Simulation summary

Q: What does HSE give for the (010) surface of CaS5Sn2 (No. 2) (12.8 Å film)?
A: The surface energy is 0.37 J m⁻².

Task: estimate the SevenNet-l3i5 (machine-learned potential) result for the (100) surface of Pt5Al (C2/m) (11.5 Å film).
Answer: surface energy 1.36 J m⁻²

Q: What does optB88-vdW give for the (11-20) surface of MgZn2O3 (P-3m1) (9.0 Å film) (remark: doubtful: it includes the strain energy of another functional's geometry)?
A: The surface energy is 2.12 J m⁻².

Q: What does r²SCAN give for the (100) surface of RbAu2PSe4 (I222) (12.8 Å film)?
A: The surface energy is 0.25 J m⁻².

Task: estimate the HISS result for the (10-10) surface of CaPd2NiGa4 (R-3m) (3.6 Å film) (remark: doubtful: it includes the strain energy of another functional's geometry).
Answer: surface energy 1.25 J m⁻²

Task: estimate the WC result for the (100) surface of Rb2AgAuH6 (I4/mmm) (8.7 Å film) (remark: doubtful: it includes the strain energy of another functional's geometry).
Answer: surface energy 0.17 J m⁻²

Q: What does r2SCAN+D3(BJ)-ATM give for the (11-20) surface of strontium metatantalate (SrTa2O6) (No. 162) (7.9 Å film)?
A: The surface energy is 1.19 J m⁻².

Task: estimate the PET-MAD-S 1.6 (machine-learned potential) result for the (001) surface of Ta4SiSe8 (F-43m) (5.2 Å film).
Answer: surface energy 0.25 J m⁻²

Task: estimate the rMS-RPBEl result for the (100) surface of AuNaSe2 (No. 14) (13.6 Å film) (remark: doubtful: it includes the strain energy of another functional's geometry).
Answer: surface energy 0.16 J m⁻²

Task: estimate the PET-OMat-S (machine-learned potential) result for the (10-10) surface of CoNi3 (No. 166) (4.2 Å film).
Answer: surface energy 2.38 J m⁻²

Q: What does MACE-MPA-0 (machine-learned potential) give for the (11-20) surface of strontium titanium trioxide (SrTiO3) (No. 148) (8.0 Å film)?
A: The surface energy is 0.58 J m⁻².

Task: estimate the rVV10 result for the (110) surface of CoMgZr (No. 63) (12.4 Å film) (remark: doubtful: it includes the strain energy of another functional's geometry).
Answer: surface energy 1.74 J m⁻²